DFT results

Ni2PtAl3 in Cmmm / hybrid DFT (HSE06) / D(E) averaged from about 0.2 eV below to about 0.2 eV above EF: 0.281 states/eV per atom
V9Cr4 in R-3m / PET-OMat-S (machine-learned potential) (remark: without LO-TO splitting) / highest optical phonon frequency at Γ: 429 1/cm
Sr2Ca2Sb2Te in I4/mmm / DFT (r2SCAN) / average volume per atom: 39 Å^3/atom
C6H14N2Te10 in P-1, uniaxial strain ε = -0.8% along [100] / HISS+SOC / calculated min. direct gap: 1.689 eV
AgCuHgGeSe4 in Ama2, -2.4% uniaxial strain along [100] / hybrid DFT (HSE06) / D(E) averaged from about 0.4 eV below to about 0.4 eV above EF: 0.238 states/eV per atom
diaboleite (H4Pb2CuO4Cl2) / GW (G₀W₀@r²SCAN) / median photon energy of the optical transitions: 10.53 eV
Ni3Ag2Ga in Cmmm / PET-OMat-S (machine-learned potential) / lowest optical-branch frequency at the BZ center (negative for an imaginary mode): 11.48 1/cm
Ba2Ni3PdP8 in P-4m2 / DFT (r2SCAN) / formation energy: -0.8 eV per atom
KBaMo6Se6 in P-6 / optPBE-vdW / average volume per atom: 23 Å^3/atom
Cr3Au5 in Cmmm, under 2 GPa / hybrid DFT (HSE06) (remark: not the ground state) / average volume per atom: 17 Å^3/atom
Ga2B6N5P3 in P3m1 / hybrid DFT (HSE06) / calculated min. direct gap: 1.333 eV
Li7Al in P-1 / PET-MAD-S 1.6 (machine-learned potential) / formation energy: -0.1 eV per atom